Within r²SCAN, Cu on Si's site at the Si core of the basal 90° Shockley partial in SiC (space group P63mc) (4H polytype, Burgers vector 1/3⟨1-100⟩, line along ⟨11-20⟩, glide plane (0001), core structure: glide set, with the single-period reconstruction, one defect per 12.3 Å of line) is found to have a dNN(Cu), bulk, q = -1 of 1.99 angstrom, a Löwdin partial charge of Cu in the bulk for the -1 charge state of 1.12 e and a Hirshfeld magnetic moment of Cu in the bulk in charge state -1 of 0.62 μB.
Within r²SCAN, Cu_i at the 30° Se-core Shockley partial in cubic ZnSe (zinc monoselenide) (space group F-43m, No. 216) (Burgers vector 1/6⟨112⟩, line direction ⟨110⟩, glide plane (111), lowest-energy core found, one defect per 16.0 Å of line) is found to have a dNN(Cu), bulk, q = +1 of 2.49 angstrom and a Löwdin partial charge of Cu in the bulk for the +1 charge state of 0.60 e.
Interstitial Cu at the Al core of the 30° Shockley partial in AlSb (space group F-43m) (Burgers vector 1/6⟨112⟩, line along ⟨110⟩, glide plane (111), core structure: glide set, with its core atoms paired along the line, one defect per 17.5 Å of line) was studied in r²SCAN, where its dNN(Cu) at the dislocation core, q = +1 equals 2.58 angstrom, its Löwdin charge on Cu at the dislocation core in charge state +1 equals 0.74 e, its core-centre distance of the minimum-energy site, charge +1 equals 1.7 angstrom and its excess Voronoi cell volume in the defect-free core at its preferred segregation site (charge state +1) equals 3.0 %.